DFT results

| crystal | space group | theory | result |
|---|---|---|---|
| tetragonal Ba4PuN5 | I4 | r2SCAN | electron effective mass 14.00 m₀ |
| orthorhombic Ba2MnTeSe2 | Pnma | r2SCAN+rVV10 | average partial charge on barium by Bader partitioning 1.44 e; average partial charge on manganese by Bader partitioning 0.97 e; average partial charge on tellurium by Bader partitioning -1.19 e; average partial charge on selenium by Bader partitioning -1.33 e |
| orthorhombic LiYbSb | Pnma | r2SCAN | opaque-surface solar absorptance α_sol 67 %; luminous transmittance T_lum for a 10 nm thin film 50 %; spectral width of the hyperbolic regime 0.00 eV; mean interband ε″ (800–2500 nm) 7.2 |
| tetragonal CuAuAl4 | P4/mmm | r2SCAN | formation energy -0.34 eV per atom |
| CaMg2AsN | P4/mmm | HSE06 | calculated smallest direct band-gap energy E_g,dir 0.62 eV; calculated electronic band gap E_g with SOC included 0.54 eV |
| Fr3MoF7 | P4/mbm | r2SCAN+U | formation energy -2.94 eV per atom |
| monoclinic BaBiSb | P2_1/m | r2SCAN+rVV10 | shortest Sb–Sb distance 2.94 Å; shortest Bi–Bi distance 3.06 Å; nearest-neighbour bond length d(Ba–Sb) 3.56 Å |
| orthorhombic AgSnIrS3 | Cmcm | r2SCAN | product of resistivity and electron mean free path along the least favourable axis 658 ×10⁻¹⁶ Ω m² |
| Pt2Au2Zn3 | C2/m | r2SCAN | g(E_F) 0.25 per eV per atom |
| BaRhPdSb2 | P4/nmm | r2SCAN | main component V_zz of the EFG tensor at Pd 2.34 ×10²¹ V/m²; Pd quadrupolar asymmetry parameter η_Q 0.00; size of the Pd NMR quadrupolar coupling C_Q 37.3 MHz; max. NQR freq. (Pd) 11.2 MHz |
| Mn3Fe2Ge3O12 | Ia-3d | r2SCAN+U shifted to the HSE06 gap | direct absorption onset at α = 10 μm⁻¹ 3.53 eV; coefficient of direct absorption for 589 nm light 0.00 per μm; ideal solar cell efficiency for a 0.5 μm thick absorber with direct absorption only 1.8 % |
| triclinic C6H11AlCl2O | P-1 | r2SCAN+rVV10 | nearest-neighbour bond length d(H–C) 1.09 Å; nearest-neighbour bond length d(C–O) 1.47 Å; nearest-neighbour bond length d(Al–O) 1.81 Å; nearest-neighbour bond length d(Al–Cl) 2.10 Å |